Calculated properties

| Formula | Symmetry | Method | Result |
|---|---|---|---|
| C16H18 | C2/c | HSE06 | calculated least direct gap 5.11 eV; calculated band gap with spin-orbit coupling 5.08 eV |
| Tl4VCl7 | C2/m | r2SCAN+U+rVV10 | mean Bader charge (Tl) 0.74 e; mean Bader charge (V) 1.78 e; mean Bader charge (Cl) -0.68 e |